Formula; Space group; Case; Functional; Remark; Work function [eV]
Cu1 Sr2; -; (110)-oriented film, around 8 angstroms thick, outermost copper swapped out for magnesium; r2SCAN meta-GGA; -; 2.97
(100)-oriented La2 Pd2 Sn1 surface; P4/mbm; slab thickness = 3.9 Å; DFT (PBEsol); -; 2.72
(110)-oriented F3 In1 V1 surface; C2/m; slab thickness = 11.1 Å; r2SCAN+D3(BJ)-ATM; -; 4.04
(101)-oriented Fe1 Ta5 surface; P4/mmm; slab thickness = 6.0 Å; DFT (PBEsol); -; 3.74
(100)-oriented Ca1 Fe1 N1 P1 surface; P4/nmm; slab thickness = 5.4 Å; vdW-DF-cx; -; 3.33
(100)-oriented Mo3 Nb1 W1 surface; I4mm; slab thickness = 11.1 Å; DFT (PBEsol); -; 4.05
Ge4SSe3; -; In substituting for Ge (site 1 of 3) in a sheet, 1 in 16; HSE06 hybrid DFT; doubtful: the k-mesh, or the interpolation on it, may be too coarse; 4.05
(100)-oriented In1 Pd3 surface; Pmmn; slab thickness = 4.6 Å; DFT (PBEsol); -; 4.89
Sc3BC3; P4/mmm; (110) surface, 4.7 Å film; DFT-LDA; -; 3.92
Sr2MgZn; -; (110) film, about 8 Å thick, with Ga for the outermost Mg; DFT (PBEsol); -; 2.88
Y4CoAg; C2/c; (100) surface, 4.1 Å film; BEEF-vdW; -; 2.98
Hf3 N1 Si1; -; (110)-oriented film, approximately 10 Å thick, indexed in the unit cell of the ordered structure; HSE06 hybrid DFT; -; 3.64
(110)-oriented Ir1 Mg1 Ni1 Sc1 surface; F-43m; slab thickness = 8.8 Å; DFT (PBEsol); -; 3.97
RhCu4Al5; P4/m; (110) surface, 13.9 Å film; DFT (PBEsol); -; 4.30
SrTl3; Pm-3m; (111) surface, 16.9 Å film; HSE06 hybrid DFT; doubtful: the cells may differ in a second way, such as a distortion that only some of them made, so their differences needn't come from the stated change; 3.13
(110)-oriented Co1 Ni4 Pt5 surface; P4/mmm; slab thickness = 7.6 Å; r2SCAN meta-GGA; doubtful; 5.20
(110)-oriented Co1 Cu1 In1 Nb1 surface; F-43m; slab thickness = 10.8 Å; SCAN+rVV10; -; 4.63
(110)-oriented Mo1 W5 surface; P4/mmm; slab thickness = 8.9 Å; r2SCAN+SOC; -; 4.91
(10-10)-oriented Al2 Fe3 Ge1 surface; P6_3/mmc; slab thickness = 4.2 Å; DFT (PBEsol); -; 4.54
(010)-oriented Hf2 Mo3 Si4 surface; P2_1/c; slab thickness = 6.7 Å; r2SCAN+SOC; -; 3.80
(11-20)-oriented Al4 Ge2 Rh1 Y1 surface; R-3m; slab thickness = 6.1 Å; HSEsol; -; 4.43
Zr3Co2Cu3; P-62m; (10-10) surface, 17.0 Å film; DFT (PBEsol); -; 3.80
(110)-oriented Pt1 Rh5 surface; P4/mmm; slab thickness = 5.7 Å; DFT (PBEsol); -; 5.17
(110)-oriented Au1 Fe1 Zn1 surface; P4/nmm; slab thickness = 8.3 Å; HSE12s; -; 4.67